DFT results

compound  symmetry  system  functional  remark  classical activation energy for hole capture at charge 0, from the CC diagram [eV]
monoclinic hafnium oxide  P2_1/c  Te replacing O, oxygen site having 3 hafnium neighbours, mean distance 2.08 Å, excess of spin-up over spin-down worth 1 μB at charge +1 and 0 μB at charge 0  HISS  it has rearranged away from the named sites; one charge is never the lowest (negative U); the host also self-traps holes; from an extrapolated curve; such barriers missed their lab check, and real ones can be far lower  1.69